First-principles data

According to PBE0-D3(BJ) on r2SCAN+rVV10 geometries, the reaction Ge-Ge + H2S → Ge-SH + H-Ge of one molecule with one Ge-Ge bond in non-crystalline GeSe (at one 2.59 Å bond selected for low transition-state energy, attacked Ge coordinated by 3 Se and 1 Ge, leaving Ge by 2 Se and 2 Ge, its other bonds at 95°, 100° and 168° to the breaking bond) (remark: a learned potential made the glass; a higher saddle may lie on the way) has a theoretical supercell bandgap at the Γ point in the transition state of 1.90 eV.
At the DFT (PBEsol) level, an isolated Fe adatom at the B-type step (triangular microfacet) on Ag(111) shows an E_step − E_terrace (adatom at the lower step edge) of -0.765 eV.
At the harmonic transition-state theory on RPBE//rev-vdW-DF2 level, the TiSi2(111) surface reaction SiH3Cl* → SiH3* + Cl* (C54 structure, Si-terminated slab, 15.4 at./nm² of preadsorbed F) (slab area 1.36 × 10⁻¹⁴ cm² per cell) (remark: the surface itself rearranges; the layer rearranges into a lower form than its reference; the layer has a lower arrangement that the search missed; the barrier may be too high, as the path starts above the reactants' lowest state; counts from the reactant's rearranged layer; the top may be too high, as its layer is in a higher form than the reactant's; may include a further rebuilding of the surface) shows a base-10 logarithm of the forward reaction rate constant in s⁻¹ at 200 °C of -20.4, a base-10 logarithm of the forward reaction rate constant in s⁻¹ at 300 °C of -15.0 and a base-10 logarithm of the forward reaction rate constant in s⁻¹ at 400 °C of -11.1.
At the BEEF-vdW on rescaled rev-vdW-DF2 geometries level, subsurface F_i in Ru(10-11) (areal fluorine concentration 1.5 nm⁻², lowest-energy configuration with the atom in the first 2.15 Å below the surface) (remark: the same calculation in rev-vdW-DF2 missed its lab check on pure metals) shows an energy of absorption per F atom from HF gas, releasing ½ H2 gas (negative for exothermic uptake) of 5.97 eV and an energy relative to the F adatom of 6.50 eV.